Simulation summary

| Crystal | Space group | System | Theory | Remark | Result | observed |
|---|---|---|---|---|---|---|
| Ti3NbAl4 | C2 | - | MACE-MPA-0 (machine-learned potential) | without LO-TO splitting | highest-frequency Γ mode without LO–TO splitting 314 1/cm | - |
| SeO2 | Fdd2 | - | DFT (r2SCAN) | - | average high-frequency dielectric constant 4.674; orientationally averaged refractive index in the long-wavelength limit 2.162 | SeO2 (P42/mbc): refractive index = 1.76 (at 589 nm) |
| SnGe₃S₄ | #6 | - | r2SCAN+rVV10 | - | average volume per atom 22 Å^3/atom | - |
| Nb₂YK₂CsO₈ | #164 | - | SevenNet-l3i5 (machine-learned potential) | - | bulk modulus K 38 GPa | - |
| 4H-zinc sulfide | - | pressurized to 2.5 GPa | HSE12s | - | computed smallest direct gap 3.749 eV | ZnS (4H, P63mc) at ambient pressure: band gap = 3.85 eV |
| beta-cobalt pyrophosphate | - | - | r2SCANh | - | largest local magnetic moment (spin contribution) 2.717 μB | - |
| MoRh | P2/m | - | DFT (r2SCAN) | without LO-TO splitting | highest-frequency Γ mode without LO–TO splitting 240 1/cm | - |
| InPdPtSc | #216 | - | MACE-MPA-0 (machine-learned potential) | - | bulk modulus K 120 GPa | - |